Simulation summary

When Fe_Cu in Heusler CeCu2In (1 out of 16) is calculated with PBEsol, the ΔE_sub is 0.95 eV.
We ran PBEsol on AgRh3Ni3Pt2 (space group Cm, monoclinic) and found that its density of states within about 0.4 eV of the Fermi energy is 1.564 states/eV per atom, its spin polarisation of the electronic states near the Fermi level is -16.13 %, its max. atomic spin moment m_s is 0.626 μ_B and its energy relative to the composition-weighted average of AgRh3Pt5 and AgRh3Ni5 in their Fmm2 forms is -14.90 meV atom⁻¹.
We ran r²SCAN on Ba8Pd4TeS3 (space group C2/m) and found that its ΔE_f is -1.36 eV/atom.
We ran r2SCAN+rVV10 on post-perovskite magnesium metagermanate (space group Cmcm, orthorhombic) (remark: doubtful: it includes the strain energy of another functional's geometry) and found that its ΔE_f is -2.33 eV/atom. As measured, MgGeO3 (phase not stated) has a formation enthalpy of -1208.3 kJ/mol (298 K).